{"compound": "Pb₂SSe", "space_group": "R3̄m, #166", "system": "(112̄0)-oriented surface, 8.6-Å-thick slab", "method": "DFT-PBE", "ionization potential [eV]": 4.69}
{"compound": "HfZrCN", "space_group": "P3m1, #156", "system": "neutral vacancy on the N sublattice, supercell of 36 atoms", "method": "DFT-PBE", "near-Fermi-level density of states (DOS, window half-width ≈ 0.4 eV) [states/eV per atom]": 0.287}
{"compound": "Sc₃AlN₄", "space_group": "C2/m, #12", "system": "neutral antisite Al on the Sc sublattice (site 2 of 2), supercell of 32 atoms", "method": "optB88-vdW", "computed widest band gap in the vicinity of the Fermi level [eV]": 0.549, "computed HOMO-LUMO gap [eV]": 0.549}
{"compound": "HfSnS₂Se₂", "system": "2D slab", "method": "DFT-PBEsol", "length of lattice vector a [Å]": 3.667, "b-axis length [Å]": 6.509, "average nearest-neighbor distance ⟨dNN⟩ [Å]": 2.597, "thickness between the outermost atoms [Å]": 3.224, "mean Hf–neighbor distance (6 nearest neighbors) [Å]": 2.595, "mean Sn–neighbor distance (6 nearest neighbors) [Å]": 2.658}
{"compound": "La₂NiSi₃", "space_group": "P6̄m2, #187", "system": "(112̄0)-oriented surface, 4.0-Å-thick slab", "method": "DFT (LDA)", "near-Fermi-level density of states (DOS, window half-width ≈ 0.2 eV) [states/eV per atom]": 0.804}
{"compound": "TiCoSi", "space_group": "Pnma", "system": "(010) surface, 7.3 Å film", "method": "DFT-PBEsol", "near-Fermi-level density of states (DOS, window half-width ≈ 0.2 eV) [states/eV per atom]": 0.938}
{"compound": "TiTaGe₂", "space_group": "Amm2, #38", "system": "(010)-oriented surface, 4.5-Å-thick slab", "method": "DFT-PBEsol", "average nearest-neighbor distance ⟨dNN⟩ [Å]": 2.590, "vertical distance between the film's topmost and bottommost nuclei [Å]": 2.787, "minimum interatomic distance [Å]": 2.499}
{"compound": "w-BN", "space_group": "P6₃mc, #186", "system": "(112̄0)-oriented surface, 3.8-Å-thick slab", "method": "DFT-PBE", "ionization potential [eV]": 6.20}
{"compound": "MnFe₂", "space_group": "P3̄m1, #164", "system": "(101̄0)-oriented surface, 13.6-Å-thick slab", "method": "DFT-PBEsol", "E_vac − EF [eV]": 4.16}
{"compound": "Bi2Sb2SeTe5", "system": "sheet", "method": "DFT-HSE06", "computed widest band gap in the vicinity of the Fermi level [eV]": 1.085, "computed HOMO-LUMO gap [eV]": 1.085}
{"compound": "LiSbTe₂", "space_group": "P3̄m1, #164", "system": "(101̄0)-oriented surface, 11.1-Å-thick slab", "method": "DFT-HSE06", "computed direct band gap [eV]": 1.388}
{"compound": "pyrite-type CdSe₂", "method": "PBE+D3(BJ)", "computed widest band gap in the vicinity of the Fermi level [eV]": 0.644, "computed HOMO-LUMO gap [eV]": 0.644}
{"compound": "HfTiB₄", "space_group": "P6/mmm, #191", "system": "Ag at the Ti position, 1 out of 4", "method": "LAK", "remark": "doubtful: it includes the strain energy of another functional's geometry", "substitution energy E_sub [eV]": 6.72}
{"compound": "SrTiO₃", "space_group": "P4/mmm, #123", "system": "Cl at the O position (site 2 of 2), +1.5% (001) epitaxial strain, dopant fraction 1/18", "expt.": "undoped SrTiO3 (perovskite): band gap = 3.2 eV (approximate value)", "method": "PBE+U", "computed widest band gap in the vicinity of the Fermi level [eV]": 2.251, "computed HOMO-LUMO gap [eV]": 0.000}
{"compound": "WMoGe₂Si₂", "space_group": "P4mm, #99", "system": "Nb at the W position, 1 out of 4", "method": "SCAN", "near-Fermi-level density of states (DOS, window half-width ≈ 0.4 eV) [states/eV per atom]": 0.207}
{"compound": "Mg₂GeSiN₄", "space_group": "Pc, #7", "method": "DFT (LDA)", "length of lattice vector a [Å]": 5.048, "b-axis length [Å]": 6.499, "c-axis length [Å]": 5.345}